compound & space group & case & method & remark & result & measured \\
\hline
S2 Se4 Ti3 & P$\bar{3}$m1, #164 & - & rev-vdW-DF2 & - & average volume per atom 21 Å3/atom & - \\
Au3TaSe2Te2 & Cmm2 & - & PET-OMAD-S (machine-learned potential) & - & G$_{VRH}$ 15.74 GPa; E$_{VRH}$ 39.94 GPa; VRH Poisson's ratio 0.269; isotropic aggregate V$_P$ 2.417 km/s; polycrystalline transverse sound velocity 1.360 km/s; θ$_D$ from the mean sound velocity 146.8 K & - \\
Br1 F3 Pd1 Rb2 & Amm2, #38 & - & PBEsol & - & lowest ω$_{opt}$(Γ) (< 0 if imaginary) 48.82 cm⁻¹ & - \\
Gd3 Mg1 O1 & Pm$\bar{3}$m, #221 & - & PBEsol & not the ground state & average volume per atom 22 Å3/atom & - \\
Al1 Mg2 Pd2 & Immm, #71 & - & MACE-MPA-0 (machine-learned potential) & without LO-TO splitting & highest optical phonon frequency at Γ 327 cm⁻¹ & - \\
ordered Sc$_{0.5}$In$_{0.5}$N & P3m1, #156 & uniaxial strain ε = -1.5% along [1$\bar{1}$00] & r2SCAN & - & lattice parameter a 3.518 Å; lattice parameter c 5.525 Å; D$_{calc}$ 5.213 g/cm^3; average nearest-neighbor distance ⟨d$_{NN}$⟩ 2.119 Å; minimum first-shell coordination distance d$_{min}$ of In 2.153 Å; longest In bond length in the first coordination shell 2.183 Å & - \\
Ga1 K1 O2 & P6$_3$/mmc, #194 & - & PBEsol & - & computed minimum direct energy gap 3.336 eV & - \\
Be1 Li1 P1 & R$\bar{3}$m, #166 & - & PBEsol & - & m$_e$* 0.32 m0 & - \\
H2 Sn1 Te1 & R$\bar{3}$m, #166 & - & LDA & - & computed electronic band gap 0.0 eV & - \\
NaSe & Immm & - & r2SCAN & - & D$_{calc}$ 3.412 g/cm^3; average nearest-neighbor distance ⟨d$_{NN}$⟩ 2.800 Å; lattice parameter a 4.304 Å; unit-cell edge length b 5.464 Å; lattice parameter c 8.442 Å; ⟨d$_{NN}$⟩ (Na site, 11-fold coordination) 3.244 Å & NaSe (Li2O2 type, P63/mmc): density = 3.35 g/cm³ \\
Hf2Au3Li & P4mm & on the lattice of Hf2Au3Cu & PBEsol & - & ρ$_{0λ}$ along c 43.83 10⁻¹⁶ Ω m² & - \\
Al2 B1 N3 & Cc, #9 & - & r2SCAN & - & ⟨d$_{NN}$⟩ (B site, 4-fold coordination) 1.631 Å & - \\